Simulation summary

formula & symmetry & case & experimental value & functional & remark & result \\
\hline
Y₃LuSc₂O₉ & P3m1 & - & - & HSE06 & - & density 5.961 g cm⁻³; average nearest-neighbor distance ⟨d_NN⟩ 2.205 angstrom; unit-cell parameter a 3.555 angstrom; unit-cell edge length c 17.19 angstrom; average distance from the Y site to its 7 nearest neighbors 2.343 angstrom \\
Hg6Zn4Se2TeS7 & Pm & on the lattice of Cd6Zn4Se2TeS7 & - & HSE06 & - & theoretical band gap 0.3 eV \\
In3AlNP3 & Amm2 & - & - & GFN1-xTB (tight binding) & - & bulk modulus 56 GPa \\
NaLa2TaO6 & P21/c & +2.4% biaxial strain in the (100) plane & - & r²SCAN & - & strain energy E_s 9.426 meV atom⁻¹; avg. in-plane stress (+ = tension) 4.612 GPa \\
Sc₂CO & R3̄m & - & - & r²SCAN & - & density 3.590 g cm⁻³; average nearest-neighbor distance ⟨d_NN⟩ 2.176 angstrom; unit-cell parameter a 3.363 angstrom; unit-cell edge length c 33.41 angstrom; mean distance between the Sc site and its first-shell neighbors 2.250 angstrom \\
PdNiGe₂ & P2₁/m & - & - & BEEF-vdW & - & average volume per atom 15 Å^3/atom \\
Ag9Cu & C2/m & +2% uniaxial strain along [001], other dimensions held & - & r²SCAN & - & average nearest-neighbor distance ⟨d_NN⟩ 2.821 angstrom; shortest Ag nearest-neighbour distance 2.777 angstrom; longest Ag bond length in the first coordination shell 3.097 angstrom \\
C₂₄H₂₂N₂O₄ & P1̄ & at 1.5 GPa & - & LDA & - & theoretical direct gap E_g,dir 1.600 eV \\
Ta₂Os & P3̄m1 & - & - & PBEsol & - & density of states N(E) averaged over approximately E_F ± 0.2 eV 0.618 states/eV per atom; average Fermi velocity 5.443 10⁵ m/s \\
Cu₄CoSi₂S₇ & C2 & - & - & HSE06 & not the ground state & theoretical band gap 1.9 eV \\
Ca₂LiIn₃Al₄ & P4̄m2 & - & - & MACE-MPA-0 (machine-learned potential) & - & average volume per atom 24 Å^3/atom \\
SrGaSiH & P3m1 & +1.2% biaxial strain in the (10-10) plane & - & SOGGA & doubtful: the gap is so narrow that the bands may be crossed or inverted & theoretical band gap 0.1 eV \\
β-PbO & Pbcm & +1% uniaxial strain along [010] & unstrained PbO (massicot (β), Pbcm): band gap = 2.8 eV (approximate value) & r²SCAN+rVV10 & - & theoretical band gap 2.4 eV \\
CuCr₂S₄ & I4₁/amd & - & CuCr2S4 (spinel, Fd-3m): band gap = 0 eV (metallic, no gap) & PBEsol & - & theoretical band gap 0.0 eV \\
Rb₂NiCl₅ & I4mm & - & - & HISS & - & minimum optical phonon frequency ω_min at the Γ point (imaginary modes negative) 35.82 cm^-1 \\
MgCrF6 & R-3 & - & - & PBEsol+SOC & - & density of states N(E) averaged over approximately E_F ± 0.2 eV 0.864 states/eV per atom; largest local magnetic moment (spin contribution) 1.905 μ_B; largest magnitude of the atomic orbital moment μ_L 0.107 μ_B \\
WNbSi₃C₅ & P3m1 & - & - & r²SCAN & - & average volume per atom 12 Å^3/atom \\
TiAl3-type Pd3In & I4/mmm & - & - & WC & - & density of states N(E) averaged over approximately E_F ± 0.2 eV 0.441 states/eV per atom; average Fermi velocity 5.928 10⁵ m/s \\
MnFeIn & Pnma & - & - & r²SCAN & - & net spin moment 2.0 μB per atom \\
TiPtNiGa & F4̄3m & - & - & PET-OMat-S (machine-learned potential) & - & average volume per atom 14 Å^3/atom \\
Zr₂CrHf₂Mn & Cmcm & - & - & r²SCAN & - & average volume per atom 19 Å^3/atom \\
MnFe₂Ni & P4/mmm & +0.8% biaxial strain in the (001) plane & - & MEAM (force field) & - & average volume per atom 12 Å^3/atom \\
CrWP8 & C2 & - & - & PBEsol & - & enthalpy of formation -0.3 eV per atom \\
AlVNb₂O₈ & Cm & spins ferromagnetic & - & r²SCAN & - & average volume per atom 12 Å^3/atom \\